compound, system, functional, remark, result
a shorted capacitor of polar (Pca21) Hf0.5Zr0.5O2 (001) between W(110) electrodes, "6 cation planes thick, ordered alloy, bcc W strained to fit the film, abrupt single-domain model, polarization counted from cubic fluorite, at the interface that the polarization points away from", r²SCAN+rVV10, not checked against measurements, areal density of contacts from the film's O to the electrode's W 18.9 per nm²; shortest length of contacts from the film's O to the electrode's W 2.06 Å; mean length of contacts from the film's O to the electrode's W 2.17 Å; areal density of contacts from the film's Zr to the electrode's W 13.9 per nm²; shortest length of contacts from the film's Zr to the electrode's W 2.95 Å; mean length of contacts from the film's Zr to the electrode's W 3.42 Å
ferroelectric o-phase (Pca21) ZrO2 (001) layer between two grounded W (110) contacts, "4 cation planes thick, bcc W strained to fit the film, abrupt single-domain model, polarization counted from cubic fluorite, at the interface that the polarization points away from", r²SCAN+rVV10, not checked against measurements, areal density of contacts from the film's O to the electrode's W 17.5 per nm²; shortest length of contacts from the film's O to the electrode's W 2.03 Å; mean length of contacts from the film's O to the electrode's W 2.16 Å; areal density of contacts from the film's Zr to the electrode's W 28.8 per nm²; shortest length of contacts from the film's Zr to the electrode's W 2.99 Å; mean length of contacts from the film's Zr to the electrode's W 3.47 Å
ferroelectric o-phase (Pca21) HfO2 (001) layer between two grounded W (110) contacts, "8 cation planes thick, bcc W strained to fit the film, abrupt single-domain model, polarization counted from cubic fluorite, at the interface that the polarization points toward", r²SCAN+rVV10, not checked against measurements, areal density of contacts from the film's O to the electrode's W 8.9 per nm²; shortest length of contacts from the film's O to the electrode's W 2.02 Å; mean length of contacts from the film's O to the electrode's W 2.10 Å; areal density of contacts from the film's Hf to the electrode's W 30.6 per nm²; shortest length of contacts from the film's Hf to the electrode's W 2.82 Å; mean length of contacts from the film's Hf to the electrode's W 3.27 Å